1. HfTaB2 (space group Amm2): DFT-r2SCAN K0 245 GPa
2. K₂Cd₃SnP₄ (space group Cm, monoclinic): DFT-HSE06 calculated smallest direct band-gap energy Eg,dir 0.17 eV, calculated band-gap energy (incl. SOC) 0.17 eV, density 4.17 g/cm3, E_compound − E_competing phases -6 meV/atom
3. CuZn2InSe4 (space group I-42m), (102) surface: the study of adsorption in HSE06+D4 (starting from r2SCAN's structures) HSE06-D4 Ead of O 2.36 eV, HSE06-D4 Ead of S 0.65 eV, E_ads(O) − E_ads(S) (HSE06+D4) 1.715 eV
4. Ba₄H₆O (space group P6₃mc, hexagonal): r2SCAN+U ΔSCF, scaled to measurement est. first 4f-to-5d transition energy of Ce(III) in absorption 2.44 eV
5. AgZn₂GaS₄ (space group I4̄2m, tetragonal): DFT-r2SCAN modulus of rigidity (G) 28 GPa, Young's modulus 75 GPa
6. Pb₇MgSn₈Te₁₆ (space group Cm, monoclinic): HSEsol average volume per atom 31.9 Å^3/atom
7. Li4WO5 (space group I4): DFT-r2SCAN modulus of rigidity (G) 63 GPa, Young's modulus 148 GPa
8. Lu4MnS7 (space group C2/m), (001) surface: DFT-r2SCAN molecular CH₄ adsorption energy (DFT, r2SCAN) -0.24 eV
9. Pr2ScSi2 (space group P4/mbm), (310) surface: DFT-r2SCAN surface formation energy 1.23 J/m^2
10. HgSnAs₂ (space group I4̄2d, tetragonal): r2SCAN+rVV10 Wulff shape elongation 1.03, ECS flatness 1, relative area of the most exposed facet family in the Wulff construction 42 %, mean surface energy of the equilibrium morphology 0.574 J/m^2, formation energy at a particle size of 5 nm 0.091 eV atom⁻¹, equilibrium morphology sphericity 0.96
11. Sc₄O₅ (space group I4/m, tetragonal): r2SCAN+rVV10 density 4.16 g/cm3, E_compound − E_competing phases 81 meV/atom, energy of cohesion 7.00 eV atom⁻¹, DOS at the Fermi level 0.32 per eV per atom
12. K₂SrTh₂Mo₆O₂₄ (space group P1̄, triclinic), As-for-Th substitution: r2SCAN, against HSE06's band edges donor ionisation energy (EC − ED) 1.98 eV, acceptor level above the VBM 2.04 eV, distance of the deepest charge transition level from the closer band edge 1.98 eV